Computed values

| Formula | Symmetry | Case | Functional | Remark | Result |
|---|---|---|---|---|---|
| orthorhombic RhSi | Pnma | freestanding [001]-oriented nanowire, 0.47 nm in diameter,, 8 atoms per repeat, as Rh4Si4, 300 K, current along the wire | RPBE on rescaled r²SCAN geometries | not checked against measurements; partly reconstructed from the ideal cut | ballistic conductance (Fermi level shifted by -0.2 eV) 1.83 G₀; ballistic conductance (Fermi level shifted by -0.1 eV) 0.481 G₀; ballistic conductance (Fermi level shifted by +0.1 eV) 0.478 G₀; ballistic conductance (Fermi level shifted by +0.2 eV) 1.62 G₀ |
| cubic Al | Fm-3m | freestanding [100]-oriented nanowire, 2.35 nm in diameter,, 109 atoms per repeat, 300 K, current along the wire | PBEsol on rescaled r²SCAN geometries | not checked against measurements; the k-mesh may miscount a channel | ballistic conductance (Fermi level shifted by -0.2 eV) 64.7 G₀; ballistic conductance (Fermi level shifted by -0.1 eV) 64.7 G₀; ballistic conductance (Fermi level shifted by +0.1 eV) 62.7 G₀; ballistic conductance (Fermi level shifted by +0.2 eV) 59.3 G₀ |
| RuAl | Pm-3m | free-standing 0.57 nm diameter [111] nanowire, 10 atoms per repeat, as Al5Ru5, 300 K, current along the wire | RPBE on rescaled r²SCAN geometries | not checked against measurements | ballistic conductance 2.17 G₀; ballistic conductance per cross-sectional area 0.639 ×10¹⁵ S/m²; ratio to the bulk's ballistic conductance per area 0.473; ratio to the bulk's conductivity (at the same constant relaxation time) 0.215; share of the ballistic conductance in the majority spin channel 47 % |
| hexagonal NTa | P-6m2 | freestanding [0001]-oriented nanowire, 0.62 nm in diameter,, 8 atoms per repeat, as Ta4N4, 300 K, current along the wire | PBEsol on rescaled r²SCAN geometries | not checked against measurements; partly reconstructed from the ideal cut | ballistic conductance 2.47 G₀; ballistic conductance per cross-sectional area 0.646 ×10¹⁵ S/m²; ratio to the bulk's ballistic conductance per area 20.2; ratio to the bulk's conductivity (at the same constant relaxation time) 36.0; share of the ballistic conductance in the better-conducting spin channel 50 % |
| cubic W | Im-3m | freestanding [100]-oriented nanowire, 0.44 nm in diameter,, 3 atoms per repeat, 300 K, current along the wire | RPBE on rescaled r²SCAN geometries | not checked against measurements; another spin state competes | ballistic conductance 3.42 G₀; ballistic conductance per cross-sectional area 1.73 ×10¹⁵ S/m²; ratio to the bulk's ballistic conductance per area 1.92; ratio to the bulk's conductivity (at the same constant relaxation time) 0.855; share of the ballistic conductance in the majority spin channel 44 % |
| hexagonal CW | P-6m2 | freestanding [2-1-10]-oriented nanowire, 0.6 nm in diameter,, 8 atoms per repeat, as W4C4, 300 K, current along the wire | RPBE on rescaled r²SCAN geometries | not checked against measurements | ballistic conductance (Fermi level shifted by -0.2 eV) 3.44 G₀; ballistic conductance (Fermi level shifted by -0.1 eV) 5.14 G₀; ballistic conductance (Fermi level shifted by +0.1 eV) 2.95 G₀; ballistic conductance (Fermi level shifted by +0.2 eV) 3.41 G₀ |
| cubic AlNi | Pm-3m | freestanding [100]-oriented nanowire, 0.79 nm in diameter,, 12 atoms per repeat, as Al6Ni6, 300 K, current along the wire | RPBE on rescaled r²SCAN geometries | not checked against measurements; functionals differ widely on its moments; its moments gain little, and may vanish with more k-points | ballistic conductance 6.87 G₀; ballistic conductance per cross-sectional area 1.04 ×10¹⁵ S/m²; ratio to the bulk's ballistic conductance per area 1.08; ratio to the bulk's conductivity (at the same constant relaxation time) 0.606 |
| orthorhombic IrSi | Pnma | freestanding [001]-oriented nanowire, 0.42 nm in diameter,, 6 atoms per repeat, as Ir3Si3, 300 K, current along the wire | RPBE on rescaled r²SCAN geometries | not checked against measurements; partly reconstructed from the ideal cut; gapped, so only thermal carriers conduct and the value is very unsure | ballistic conductance 0.0315 G₀; ballistic conductance per cross-sectional area 0.0177 ×10¹⁵ S/m²; ratio to the bulk's ballistic conductance per area 0.0545; ratio to the bulk's conductivity (at the same constant relaxation time) 0.0202 |
| cubic Cu | Fm-3m | freestanding [100]-oriented nanowire, 1.68 nm in diameter,, 69 atoms per repeat, 300 K, current along the wire | PBEsol on rescaled r²SCAN geometries | not checked against measurements; the k-mesh may miscount a channel | ballistic conductance 26.9 G₀; ballistic conductance per cross-sectional area 0.953 ×10¹⁵ S/m²; ratio to the bulk's ballistic conductance per area 0.853; ratio to the bulk's conductivity (at the same constant relaxation time) 0.673 |
| Mo2N | I41/amd | free-standing 0.59 nm diameter [001] nanowire, 18 atoms per repeat, as Mo12N6, 300 K, current along the wire | RPBE on rescaled r²SCAN geometries | not checked against measurements; gapped, so only thermal carriers conduct and the value is very unsure | ballistic conductance 0.138 G₀; ballistic conductance per cross-sectional area 0.0387 ×10¹⁵ S/m²; ratio to the bulk's ballistic conductance per area 0.0448; ratio to the bulk's conductivity (at the same constant relaxation time) 0.0210 |
| Mo | Im-3m | free-standing 0.75 nm diameter [100] nanowire, 9 atoms per repeat, 300 K, current along the wire | PBEsol on rescaled r²SCAN geometries | not checked against measurements; functionals differ widely on its moments | ballistic conductance 14.8 G₀; ballistic conductance per cross-sectional area 2.61 ×10¹⁵ S/m²; ratio to the bulk's ballistic conductance per area 1.99; ratio to the bulk's conductivity (at the same constant relaxation time) 1.42 |
| hexagonal Si2V | P6222 | freestanding [2-1-10]-oriented nanowire, 0.65 nm in diameter,, 12 atoms per repeat, as V4Si8, 300 K, current along the wire | PBEsol on rescaled r²SCAN geometries | not checked against measurements; partly reconstructed from the ideal cut; functionals differ widely on its moments | ballistic conductance 2.32 G₀; ballistic conductance per cross-sectional area 0.546 ×10¹⁵ S/m²; ratio to the bulk's ballistic conductance per area 1.27; ratio to the bulk's conductivity (at the same constant relaxation time) 1.67; share of the ballistic conductance in the majority spin channel 40 % |
| hexagonal Ru | P63/mmc | freestanding [0001]-oriented nanowire, 0.99 nm in diameter,, 24 atoms per repeat, 300 K, current along the wire | r²SCAN | not checked against measurements; magnetic here, unlike the bulk, perhaps spuriously; functionals differ widely on its moments | ballistic conductance (Fermi level shifted by -0.2 eV) 7.90 G₀; ballistic conductance (Fermi level shifted by -0.1 eV) 7.61 G₀; ballistic conductance (Fermi level shifted by +0.1 eV) 6.48 G₀; ballistic conductance (Fermi level shifted by +0.2 eV) 8.54 G₀ |
| tetragonal PTa | I41md | freestanding [110]-oriented nanowire, 0.65 nm in diameter,, 10 atoms per repeat, as Ta5P5, 300 K, current along the wire | r²SCAN | not checked against measurements; partly reconstructed from the ideal cut | ballistic conductance 3.38 G₀; ballistic conductance per cross-sectional area 0.781 ×10¹⁵ S/m²; ratio to the bulk's ballistic conductance per area 14.5; ratio to the bulk's conductivity (at the same constant relaxation time) 14.2 |
| cubic Ag | Fm-3m | freestanding [110]-oriented nanowire, 0.78 nm in diameter,, 8 atoms per repeat, 300 K, current along the wire | RPBE on rescaled r²SCAN geometries | not checked against measurements | ballistic conductance (Fermi level shifted by -0.2 eV) 5.99 G₀; ballistic conductance (Fermi level shifted by -0.1 eV) 5.99 G₀; ballistic conductance (Fermi level shifted by +0.1 eV) 5.23 G₀; ballistic conductance (Fermi level shifted by +0.2 eV) 5.54 G₀ |
| cubic AlPt | P213 | freestanding [100]-oriented nanowire, 1.58 nm in diameter,, 66 atoms per repeat, as Al33Pt33, 300 K, current along the wire | r²SCAN | not checked against measurements; the k-mesh may miscount a channel | ballistic conductance 4.91 G₀; ballistic conductance per cross-sectional area 0.194 ×10¹⁵ S/m²; ratio to the bulk's ballistic conductance per area 0.959; ratio to the bulk's conductivity (at the same constant relaxation time) 0.532 |
| cubic Ta | Im-3m | freestanding [100]-oriented nanowire, 1.06 nm in diameter,, 16 atoms per repeat, 300 K, current along the wire | PBEsol on rescaled r²SCAN geometries | not checked against measurements; run without spin, though it may be magnetic | ballistic conductance (Fermi level shifted by -0.2 eV) 9.19 G₀; ballistic conductance (Fermi level shifted by -0.1 eV) 8.84 G₀; ballistic conductance (Fermi level shifted by +0.1 eV) 15.1 G₀; ballistic conductance (Fermi level shifted by +0.2 eV) 16.3 G₀ |
| cubic RuSi | Pm-3m | freestanding [100]-oriented nanowire, 0.81 nm in diameter,, 12 atoms per repeat, as Ru6Si6, 300 K, current along the wire | RPBE on rescaled r²SCAN geometries | not checked against measurements; functionals differ widely on its moments; its moments gain little, and may vanish with more k-points | ballistic conductance 6.19 G₀; ballistic conductance per cross-sectional area 0.920 ×10¹⁵ S/m²; ratio to the bulk's ballistic conductance per area 2.07; ratio to the bulk's conductivity (at the same constant relaxation time) 0.756 |
| cubic Au | Fm-3m | freestanding [111]-oriented nanowire, 0.56 nm in diameter,, 10 atoms per repeat, 300 K, current along the wire | RPBE on rescaled r²SCAN geometries | not checked against measurements; partly reconstructed from the ideal cut | ballistic conductance (Fermi level shifted by -0.2 eV) 2.97 G₀; ballistic conductance (Fermi level shifted by -0.1 eV) 2.99 G₀; ballistic conductance (Fermi level shifted by +0.1 eV) 3.00 G₀; ballistic conductance (Fermi level shifted by +0.2 eV) 2.89 G₀ |
| cubic CoSi2 | Fm-3m | freestanding [100]-oriented nanowire, 0.42 nm in diameter,, 6 atoms per repeat, as Co2Si4, 300 K, current along the wire | PBEsol on rescaled r²SCAN geometries | not checked against measurements | ballistic conductance 1.99 G₀; ballistic conductance per cross-sectional area 1.09 ×10¹⁵ S/m²; ratio to the bulk's ballistic conductance per area 1.36; ratio to the bulk's conductivity (at the same constant relaxation time) 0.979; share of the ballistic conductance in the majority spin channel 75 % |
| orthorhombic Si2Ti | Fddd | freestanding [100]-oriented nanowire, 0.95 nm in diameter,, with a the shortest axis and c the longest, 24 atoms per repeat, as Ti8Si16, 300 K, current along the wire | RPBE on rescaled r²SCAN geometries | not checked against measurements; partly reconstructed from the ideal cut; functionals differ widely on its moments; its moments gain little, and may vanish with more k-points | ballistic conductance 2.75 G₀; ballistic conductance per cross-sectional area 0.297 ×10¹⁵ S/m²; ratio to the bulk's ballistic conductance per area 0.449; ratio to the bulk's conductivity (at the same constant relaxation time) 0.132; share of the ballistic conductance in the majority spin channel 53 % |
| cubic Al3Sc | Pm-3m | freestanding [100]-oriented nanowire, 0.92 nm in diameter,, 16 atoms per repeat, as Al12Sc4, 300 K, current along the wire | PBEsol on rescaled r²SCAN geometries | not checked against measurements; very sensitive to the Fermi level | ballistic conductance 2.84 G₀; ballistic conductance per cross-sectional area 0.332 ×10¹⁵ S/m²; ratio to the bulk's ballistic conductance per area 0.568; ratio to the bulk's conductivity (at the same constant relaxation time) 0.248 |
| cubic AlRh | Pm-3m | freestanding [100]-oriented nanowire, 0.82 nm in diameter,, 12 atoms per repeat, as Al6Rh6, 300 K, current along the wire | RPBE on rescaled r²SCAN geometries | not checked against measurements | ballistic conductance (Fermi level shifted by -0.2 eV) 5.95 G₀; ballistic conductance (Fermi level shifted by -0.1 eV) 5.96 G₀; ballistic conductance (Fermi level shifted by +0.1 eV) 5.95 G₀; ballistic conductance (Fermi level shifted by +0.2 eV) 5.16 G₀ |
| cubic Rh | Fm-3m | freestanding [100]-oriented nanowire, 0.64 nm in diameter,, 9 atoms per repeat, 300 K, current along the wire | PBEsol + non-self-consistent spin-orbit coupling on rescaled r²SCAN geometries | not checked against measurements; functionals differ widely on its moments; very sensitive to the Fermi level | ballistic conductance 2.86 G₀; ballistic conductance per cross-sectional area 0.690 ×10¹⁵ S/m²; ratio to the bulk's ballistic conductance per area 0.294; ratio to the bulk's conductivity (at the same constant relaxation time) 0.0499 |